Q: What does transition-state theory on r2SCAN+rVV10 give for the reaction N-H* + Hf(NMe2)4 → N-Hf(NMe2)3* + HNMe2 (Hf(NMe2)4 = tetrakis(dimethylamido)hafnium) at a full inhibitor layer of 1,2-ethanedithiol (bound by ethanedithiol + NH2* → C2H5S2* + NH3; 3.4 per nm²), less one molecule per cell, on amorphous Si3N4 with 4.3 NH2 and 4.3 NH per 100 Å² of surface (1.16 nm² supercell, gas pressure 10 Pa) (remark: not checked against measurements; its edge-sharing tetrahedra may be unusually reactive; one patch of a glass that a learned potential made; the reference layer relaxed to a lower form; the slab has a lower form; with estimated vibrations)?
A: The log10 of the frequency factor for reaction of the adsorbed molecule in s⁻¹ at 250 °C is 9.9 and the log10 of the rate constant from the adsorbed state in s⁻¹ at 250 °C is -9.5.

Q: What does transition-state theory on r2SCAN+rVV10 give for the reaction [C7H5O2]* + MoCl5 → Cl* + [C7H5O2]MoCl4 at a full inhibitor layer of benzoic acid (bound by PhCOOH + OH* → C7H5O2* + H2O; 3.4 per nm²), less one molecule per cell, on amorphous SiO2 with 4.1 OH per 100 Å² of surface (1.45 nm² supercell, gas pressure 10 Pa) (remark: not checked against measurements; one patch of a glass that a learned potential made; the slab has a lower form; with estimated vibrations)?
A: The log10 of the frequency factor for reaction of the adsorbed molecule in s⁻¹ at 400 °C is 13.2 and the log10 of the rate constant from the adsorbed state in s⁻¹ at 400 °C is -3.7.

Task: estimate the transition-state theory on r2SCAN+rVV10 result for the reaction [C3H3N2]H* + Hf(NMe2)4 → [C3H3N2]Hf(NMe2)3* + HNMe2 (Hf(NMe2)4 = tetrakis(dimethylamido)hafnium) at a full inhibitor layer of imidazole (bound by imidazole + OH* → C3H3N2* + H2O; 3.3 per nm²) on amorphous HfO2 with 6.7 OH per nm² (1.19 nm² cell, gas at 10 Pa) (remark: not checked against measurements; one patch of a glass that a learned potential made; with estimated vibrations).
Answer: log10 of the frequency factor for reaction of the adsorbed molecule in s⁻¹ at 250 °C 13.3

Q: What does transition-state theory on r2SCAN+rVV10 give for the reaction Ru(EtCp)(NC4H4) → Ru(EtCp)* + NC4H4* (Ru(EtCp)(NC4H4) = (ethylcyclopentadienyl)(pyrrolyl)ruthenium) at a full inhibitor layer of butanethiol (bound by BuSH → C4H9S* + ½ H2; 5.6 per nm²) on bare TiN(100) surface (1.78 nm² supercell, gas pressure 10 Pa) (remark: not checked against measurements; from a constrained structure, not a true saddle; its electronic state is in doubt; the inhibitors move aside, over an unknown barrier; the reference layer relaxed to a lower form; with estimated vibrations)?
A: The log10 of the frequency factor for reaction of the adsorbed molecule in s⁻¹ at 250 °C is 12.9 and the log10 of the rate constant from the adsorbed state in s⁻¹ at 250 °C is -54.2.